Simulation summary

We ran PET-OMat-S (machine-learned potential) on CdAg2I4 (space group I-42m) ((100)-plane biaxial strain: -2.4%) and found that its minimum optical phonon frequency ω_min at the Γ point (imaginary modes negative) is 27.13 1/cm.